{"formula": "CaPbSn2Te2S2", "sg": "Imma", "xc": "r2SCAN", "remark": "doubtful: the gap is so narrow that the bands may be inverted", "hole mass (harmonic mean over directions) [m_e]": 0.058}
{"formula": "tetragonal CdCu2SiS4", "sg": "No. 121", "xc": "LDA", "hole mass (harmonic mean over directions) [m_e]": 0.464, "shear modulus (Hill average) [GPa]": 32.77, "Young's modulus (Hill average) [GPa]": 87.84, "elastic constant C11 [GPa]": 121.9, "elastic constant C12 [GPa]": 83.12}
{"formula": "monoclinic Mg3SeTe2 (010) surface", "sg": "No. 9", "case": "13.3 Å thick film", "xc": "PBEsol", "ionization potential [eV]": 5.83}
{"formula": "L12 Cu3Au", "case": "chromium incorporated on the gold sublattice, 1 in every 8 substituted", "xc": "PBEsol", "density of states within about 0.4 eV of the Fermi level [states/eV per atom]": 0.316, "spin polarisation near the Fermi level [%]": -1.40, "largest spin moment on one atom [μB]": 3.110}
{"formula": "tetragonal yttrium tin selenide Y5SnSe4", "sg": "No. 87", "xc": "PBEsol", "density of states within about 0.4 eV of the Fermi level [states/eV per atom]": 0.408}
{"formula": "Na2MnSiO4", "sg": "Pc", "xc": "N12", "largest spin moment on one atom [μB]": 4.338}
{"formula": "monoclinic intermetallic Mg3Y4Ru2", "sg": "No. 10", "xc": "AM05", "remark": "doubtful: it includes the strain energy of another functional's geometry", "formation energy [eV/atom]": -0.15}
{"formula": "orthorhombic intermetallic AgNi2Cu2", "sg": "No. 42", "xc": "r2SCAN", "density of states within about 0.4 eV of the Fermi level [states/eV per atom]": 0.675, "spin polarisation near the Fermi level [%]": -55.26, "largest spin moment on one atom [μB]": 0.741}
{"formula": "rhombohedral intermetallic IrCo (0001) surface", "sg": "No. 166", "case": "8.3 Å thick film", "xc": "r2SCAN", "density of states within about 0.2 eV of the Fermi level [states/eV per atom]": 0.867, "spin polarisation near the Fermi level [%]": -47.84, "largest spin moment on one atom [μB]": 2.167}
{"formula": "tetragonal neptunium ruthenium silicide NpRu2Si2 (100) surface", "sg": "No. 139", "case": "6.2 Å thick film", "xc": "PBEsol", "mean distance to the nearest neighbour [Å]": 2.482, "distance between the film's outermost nuclei [Å]": 4.165, "shortest distance between two atoms [Å]": 2.287}
{"formula": "rhombohedral scandium indium sulfide Sc2In2S (11-20) surface", "sg": "No. 166", "case": "7.0 Å thick film", "xc": "PBEsol", "calculated band gap [eV]": 0.00}
{"formula": "intermetallic Ru2PtGa3", "case": "slab cut parallel to the (010) plane, around 13 Å thick, {110} surface in the parent cubic setting", "xc": "HSE06", "work function [eV]": 4.71}